trigonal Nb2S7SeW2 (P3m1) | MS2 (remark: doubtful: it includes the strain energy of another functional's geometry) | enthalpy of formation -0.9 eV atom⁻¹